Calculated properties

Cu3SbTe4 (space group I-42m), (100) surface, 12.1 Å film by PBEsol (remark: doubtful: the average over energy may be far from the value at the Fermi level itself, and can even change the other way) -> density of states within about 0.2 eV of the Fermi level 0.412 states/eV per atom